FeNiZnSn [P4mm, tetragonal] by PBEsol => electronic DOS in a window of about ±0.2 eV centered on the Fermi energy 0.772 states/eV per atom, average electron speed at the Fermi level 2.866 10⁵ m/s, spin polarisation of the electronic states near the Fermi level -53.00 %, largest on-site spin moment 2.461 μ_B
α-quartz SiO2 [P3221], +0.5% biaxial strain in the (0001) plane by PBE+D4 (remark: doubtful: the differences between the cells may be largely numerical noise or rounding) => electron effective mass 0.50 mₑ [measured: SiO2 (amorphous): electron mass 0.5 m_e (film, tunnelling effective mass, thermally grown thin oxide, Fowler-Nordheim tunnelling)]
HfSi4C5 [I-4, tetragonal] by GFN1-xTB (tight binding) => mean atomic volume 12.1 Å^3/atom
trigonal Te [P3121, trigonal] by PBE+D3(BJ) => polycrystalline shear modulus in the Voigt-Reuss-Hill approximation 23.97 GPa, Young's modulus (Voigt–Reuss–Hill average) 59.04 GPa, second-order elastic constant C11 55.12 GPa, second-order elastic constant C12 12.25 GPa, second-order elastic constant C13 33.61 GPa, second-order elastic constant C33 87.35 GPa [measured: shear modulus 16 GPa (trigonal), Young's modulus 41.2 GPa (A8), C11 32.7 GPa (trigonal, single crystal, constant electric field), C12 9.1 GPa (single crystal), C13 24.5 GPa (single crystal), C33 70 GPa (trigonal, single crystal)]